unsupported 6-cation-layer (001) slab cleaved from ferroelectric o-Hf$_{0.5}$Zr$_{0.5}$O$_{2}$ (Pca21), polar axis c, Hf and Zr in alternate planes, in-plane lattice relaxed, with areas as cut, with 1 × (OH⁻ added on the positive face and H⁺ added on the negative face) per 26 Å² cell | r2SCAN+rVV10 (remark: not checked against measurements) | d_1,2 (cation layers numbered from the P+ surface) 2.432 Å | d_2,3 (cation layers numbered from the P+ surface) 2.526 Å | d_3,4 (cation layers numbered from the P+ surface) 2.522 Å | d_4,5 (cation layers numbered from the P+ surface) 2.547 Å | d_5,6 (cation layers numbered from the P+ surface) 2.501 Å
a free-standing (110) film of 8 cation layers cut from polar orthorhombic (Pca21) ZrO2, polar axis c, with 3 × (O replaced by 2 F) on each face per 37 Å² cell | r2SCAN+rVV10 (remark: not checked against measurements; it may have no barrier to the lower form; only metastable) | distance between cation planes 1 and 2, counting from the side with the higher vacuum potential 1.774 Å | distance between cation planes 2 and 3, counting from the side with the higher vacuum potential 1.994 Å | distance between cation planes 3 and 4, counting from the side with the higher vacuum potential 1.695 Å | distance between cation planes 4 and 5, counting from the side with the higher vacuum potential 1.988 Å | distance between cation planes 5 and 6, counting from the side with the higher vacuum potential 1.664 Å | distance between cation planes 6 and 7, counting from the side with the higher vacuum potential 2.003 Å
free-standing (001) slab of tetragonal (P42/nmc) HfO$_{2}$ with 8 cation layers, indexing cell: 3.6 × 3.6 × 5.2 Å, surface substitution: O → 2 F, count on each face: 2 per 25 Å² cell | r2SCAN+rVV10 (remark: not checked against measurements; the film left that phase as it relaxed, and what it became depends on the search) | mean interplanar spacing of cation planes 1 and 2 over both film surfaces, indexed from each surface inwards 2.547 Å | mean interplanar spacing of cation planes 2 and 3 over both film surfaces, indexed from each surface inwards 2.526 Å | mean interplanar spacing of cation planes 3 and 4 over both film surfaces, indexed from each surface inwards 2.531 Å | mean interplanar spacing of cation planes 4 and 5 over both film surfaces, indexed from each surface inwards 2.528 Å